Calculated properties

Compound & Space group & Case & Theory & Remark & Result \\
\hline
cubic TiV2Ru & F-43m, No. 216 & neutral antisite vanadium on the titanium sublattice, 32-atom supercell & PBEsol & - & electronic density of states near the Fermi level (within about 0.4 eV) 1.093 states/eV per atom \\
MnFe2Ni & I4/mmm & (100) surface, 3.5 Å film & HSE06 & - & electronic density of states near the Fermi level (within about 0.2 eV) 0.371 states/eV per atom; near-E_F spin polarization -33.22 %; highest spin moment of any atom 4.179 Bohr magnetons \\
monoclinic Ag2Al & Cm, No. 8 & (010) slab, t_film = 8.7 Å & mBEEF & - & work function Φ 4.34 eV \\
orthorhombic Hg2Zn3S5 & Imm2, No. 44 & - & GAM & doubtful: it includes the strain energy of another functional's geometry & heat of formation -0.35 eV atom⁻¹ \\
tetragonal Mo5Pt4 & I4/mmm, No. 139 & (110) slab, t_film = 17.7 Å & HSE06 & - & electronic density of states near the Fermi level (within about 0.2 eV) 0.683 states/eV per atom \\
MgAg2GeTe4 & I-42m & (100) surface, 15.8 Å film & r2SCAN & - & valence band maximum below the vacuum level 5.72 eV \\
hexagonal Sc5Si3 & P6_3/mcm, No. 193 & substitutional germanium on the scandium site (GeSc) (8-fold site), substituted fraction x = 1/20 & PET-OMAD-S (machine-learned potential) & - & ΔE_sub 1.40 eV \\
RuIr2Si2 & P-3m1 & (10-11) surface, 11.4 Å film & WC & doubtful: it includes the strain energy of another functional's geometry & surface energy γ 2.29 J/m2 \\
tetragonal VNi2Si3 & P-4m2, No. 115 & neutral antisite silicon on the vanadium sublattice (Si_V), 24-atom supercell & OFR2 & - & electronic density of states near the Fermi level (within about 0.4 eV) 0.494 states/eV per atom; near-E_F spin polarization 25.97 %; total spin moment m_s of the cell 2.054 Bohr magnetons; highest spin moment of any atom 1.063 Bohr magnetons \\
rhombohedral YNi4GaAl2 & R-3m, No. 166 & (10-10) slab, t_film = 5.8 Å & PBEsol & - & electronic density of states near the Fermi level (within about 0.2 eV) 0.661 states/eV per atom \\
monoclinic Ba2SrAu2Zn2As4 & C2/m, No. 12 & - & HSE06 & doubtful: it includes the strain energy of another functional's geometry & mixing energy relative to Ba3Au2Zn2As4 and Sr3Au2Zn2As4 in the P-3m1 structure 4.734 meV per atom \\
monoclinic In2AlF6 & C2/m, No. 12 & (010) slab, t_film = 7.2 Å & HSE06 & doubtful & work function Φ 5.59 eV \\
triclinic NiTeO4 & P-1, No. 2 & neutral antisite tellurium on the nickel sublattice (TeNi), pure-element reservoirs, 36-atom supercell & HSE06 & doubtful: it includes the strain energy of another functional's geometry & E_f 5.84 eV \\
tetragonal Ca2LaCu & P4mm, No. 99 & (110) slab, t_film = 7.6 Å & r2SCAN & - & work function Φ 2.84 eV \\
rhombohedral MgCu9Sn2 & R-3m, No. 166 & - & PBEsol & - & electronic density of states near the Fermi level (within about 0.4 eV) 0.346 states/eV per atom \\
tetragonal Ba2Ag3GaAl4 & P-4m2, No. 115 & - & PBEsol & - & bulk modulus 60 GPa \\
Mg4Nb4Fe3RuNi4 & P-43m & - & PET-OMat-S (machine-learned potential) & - & polycrystalline shear wave velocity 2.732 km/s; Debye temperature from elastic wave velocities 376.2 K \\
rhombohedral Cu4C4N4SeS3 & R3m, No. 160 & - & PBEsol & - & volume per atom 17.2 Å^3/atom \\
ZnMoO4 & C2/c & sheet, 1 layer & vdW-DF2 & - & valence band maximum below the vacuum level 8.11 eV \\
hexagonal CaY3 & P6_3/mmc, No. 194 & (0001) slab, t_film = 11.4 Å & LDA & - & work function Φ 2.41 eV \\
monoclinic Rb2In2As2O & C2/m, No. 12 & - & MACE-MPA-0 (machine-learned potential) & - & volume per atom 28.1 Å^3/atom \\
monoclinic SrPtPd2As & C2/m, No. 12 & substitutional magnesium on the strontium site (MgSr), substituted fraction x = 1/6 & PET-MAD-S 1.6 (machine-learned potential) & - & ΔE_sub 1.76 eV \\
Pd2Ni3 & Pm & - & MS1 & - & calculated energy gap 0.00 eV \\
monoclinic BaZrWN4 & P2_1/m, No. 11 & - & HSE06 & - & calculated energy gap 2.86 eV \\
triclinic Ga3BN2As2 & P1, No. 1 & - & WC & - & calculated energy gap 0.00 eV \\
rhombohedral Be2Zn3S3Se2 & R3m, No. 160 & neutral zinc vacancy (VZn) (next to 3 S and 1 Se), 70-atom supercell & DD-RSH-CAM & - & calculated largest spacing between adjacent energy levels near the Fermi level 3.169 eV; highest spin moment of any atom 0.217 Bohr magnetons \\
orthorhombic Ni2AgSn & Ama2, No. 40 & (100) slab, t_film = 8.8 Å & WC & - & electronic density of states near the Fermi level (within about 0.2 eV) 0.768 states/eV per atom \\
LiNbO3-type ZnGeO3 & R3c & Co substituting for Zn, 1 in 8 & r2SCAN+rVV10 & - & total spin moment m_s of the cell 3 Bohr magnetons; highest spin moment of any atom 2.514 Bohr magnetons \\
hexagonal LaScNiP2 & P6_3mc, No. 186 & (10-10) slab, t_film = 6.9 Å & PBEsol & - & surface energy γ 1.65 J/m2 \\
monoclinic Cs2H4AsPO8 & C2, No. 5 & - & TPSS & doubtful & directional harmonic mean hole mass ⟨1/m_h*⟩⁻¹ 6.638 m_e \\
tetragonal BaIr2BAs & I4mm, No. 107 & (100) slab, t_film = 11.9 Å & r2SCAN & - & surface energy γ 1.24 J/m2 \\
hexagonal Fe5Ge3 & P6_3/mcm, No. 193 & substitutional aluminum on the germanium site (AlGe), substituted fraction x = 1/12 & PBEsol & - & unit-cell edge length a 6.861 Å; unit-cell edge length c 4.738 Å; average distance from the impurity site to the 11 nearest atoms 2.511 Å; relative variation of the volume per atom 0.195 % \\